1. β-Ga2O3 film (C2/m phase, (010) orientation, free-standing, 12 cation layers), indexing cell: 12.2 × 3.0 × 5.8 Å, adsorbates: none: r²SCAN+rVV10 (remark: not checked against measurements) in-plane surface stress τ in the direction of the 5.81 Å cell vector (positive in tension) -0.31 N/m, surface stress σ_s perpendicular to the 5.81 Å cell vector (negative if compressive) 2.44 N/m, magnitude of the surface shear stress along the 5.81 Å cell edge 0.51 N/m